When a gain peak (mostly the Si-H stretch of SiH bonded to three Si) in the infrared difference spectrum (after less before, reacting groups only, field normal to the surface, 20 cm-1 line width) of the step SiH3Cl(g) → SiH3* + Cl* (at two bonded surface atoms (bare Si and bare Si)) on otherwise hydrogen-covered silicon (110) face (simulation cell of 1.3 nm²) is calculated with r²SCAN+rVV10 (remark: not checked against measurements; this method's intensities are noisy on Si and Ge, and weak ones by twofold or more; the product may have lower forms), the ΔIIR gained per cell (equal-height single line) is 10 km/mol.
We ran PBEsol at r²SCAN's lattice on N on O's site next to a vacancy of In in bixbyite In2O3 (Ia-3) (charge +4, C1 symmetry, local vibrational mode: the highest of 6 found about its light atoms) (remark: its lab check passed, but had no case like this; further local modes may be missing) and found that its wave number within the harmonic approximation is 1478 cm-1.
We ran transition-state theory on r²SCAN+rVV10 on the reaction [C8H11O2Si]* + Ru(tmm)(CO)3 → [C8H11O2Si]Ru(tmm)(CO)2* + CO (Ru(tmm)(CO)3 = tricarbonyl(trimethylenemethane)ruthenium) at a full inhibitor layer of trimethoxy(phenyl)silane (bound by SiPh(OMe)3 + H* → SiC8H11O2* + CH4O; 2.1 per nm²) on amorphous SiO2 with 4.1 OH per nm² (1.45 nm² cell, gas at 10 Pa) (remark: not checked against measurements; an unconfirmed saddle; one patch of a glass that a learned potential made; the slab has a lower form; with estimated vibrations) and found that its log10 of the site-normalised net rate (s⁻¹) at 150 °C, parallel reactions not considered is -15.6, its log10 of the site-normalised net rate (s⁻¹) at 250 °C, parallel reactions not considered is -13.0 and its log10 of the site-normalised net rate (s⁻¹) at 350 °C, parallel reactions not considered is -11.2.
When a Si atom (bonded to 4 C at 1.84 to 1.89 Å; 1.8 Å from the defect's centre; 1.4 Å into the 4H-SiC from the interface at the C face (000-1) of 4H-SiC) at a C dangling bond (backed by three Si) (charge 0; spin moment 1 μB; 0.9 Å into the 4H-SiC from the interface at the C face (000-1) of 4H-SiC) in a stack of SiO₂/4H-SiC (polar faces) is calculated with PBEsol ΔSCF on HSE06 geometries (remark: atoms' shifts narrowly missed their lab check; one small model of the interface; the mean of any spin-split line; the frozen core made Si's shifts 12% too large in test molecules), the Si 2p CLS vs. the mean BE inside defect-free 4H-SiC is -0.11 eV.